Q: What does HISS give for rhombohedral Sn4CuNi2(10-11) surface (R-3m) (3.6 Å thick film)?
A: The theoretical band gap is 0.00 eV.

Q: What does DFT (PBEsol) give for orthorhombic ZrKF5(001) surface (Immm) (4.6 Å thick film)?
A: The surface energy is 0.18 J/m2.

Task: estimate the HSE06 hybrid DFT result for the neutral V_Se defect in monoclinic FeKSSe (P2) (32-atom supercell).
Answer: theoretical widest gap near the Fermi level 2.256 eV, theoretical gap between filled and empty levels 2.256 eV, net spin moment of the cell 0.000 μB and largest spin moment on one atom 3.725 μB

Q: What does r2SCAN meta-GGA give for the In_Cd defect in cubic CdCaRb2F6 (Fm-3m) (substituted fraction x = 1/4)?
A: The substitution energy is 1.14 eV.

Q: What does r2SCAN meta-GGA give for a neutral Au-on-Sr antisite in Sr2CoAuN (P4/mmm) (30-atom cell)?
A: The density of states within about 0.4 eV of the Fermi level is 0.427 states/eV per atom.

Q: What does r2SCAN meta-GGA give for the (101) surface of CsRu2As2 (I4/mmm) (7.7 Å film)?
A: The work function is 3.82 eV.

Task: estimate the PET-OMAD-S (machine-learned potential) result for the Y_Sc defect (next to 4 As and 2 Se) in orthorhombic Sc5As2Se2 (Cmce) (substituted fraction x = 1/20).
Answer: substitution energy 0.51 eV

Task: estimate the HSE06 hybrid DFT result for tetragonal PdSr3Ba(100) surface (I4mm) (12.1 Å thick film) (remark: doubtful: it includes the strain energy of another functional's geometry).
Answer: surface energy 0.36 J/m2

Q: What does r2SCAN meta-GGA give for tetragonal BaPbSrBN3 (I4/mmm)?
A: The median energy of the optical transitions is 3.990 eV.

Q: What does DFT (PBEsol) give for orthorhombic In8PCAs6 (Amm2) (far configuration) (remark: doubtful: the reference from which the result counts may be unsound)?
A: The interaction energy of the pair (negative for attraction) is -0.029 eV.

Q: What does DFT (PBEsol) give for a neutral F interstitial in ScInCrF6 (C2) (27-atom cell, from the pure elements)?
A: The formation energy is -3.87 eV.

Q: What does r2SCAN+D3(BJ)+SOC give for the (11-20) surface of SrCuGe (P-6m2) (10.4 Å film) (remark: doubtful: it includes the strain energy of another functional's geometry)?
A: The surface energy is 1.16 J/m2.

Q: What does DFT (PBEsol) give for a neutral Sr vacancy in SrIrZnGa (R3m) (32-atom cell, from the pure elements)?
A: The formation energy is 2.93 eV.

Q: What does DFT (PBEsol) give for the neutral V_Rb defect (8-fold site) in rhombohedral MnRb4Br6 (R-3c) (relative to the pure elements, supercell of 44 atoms)?
A: The formation energy is 3.53 eV.

Q: What does r2SCAN meta-GGA give for orthorhombic Hg2CdTe3 (F222) (remark: without LO-TO splitting)?
A: The highest zone-center phonon is 117 cm-1.

Task: estimate the optB86b-vdW result for the Li_Zn defect in antiperovskite ZnNi3C (substituted fraction x = 1/8) (remark: doubtful: it includes the strain energy of another functional's geometry).
Answer: substitution energy -0.28 eV